Computed values

Q: What does HSE06 ΔSCF on r2SCAN+rVV10 geometries give for a Xe atom (no bond to the surface) of reacted XeF2 (split into Xe (with no bond to the surface), F (on Ge) and F (on Si)) on (100) surface of Si0.5Ge0.5 with each dimer capped by OH at silicon and H at germanium, the groups alternating sides along the row (coverage 0.82 × 10¹⁴ cm⁻²) (remark: its lab check passed, but had no case like this; one random arrangement of the alloy; other products may be lower)?
A: The E_B(Xe 3d5/2) (adsorbate-free surface E_vac = 0, calibrated to one experimental line) is 675.34 eV.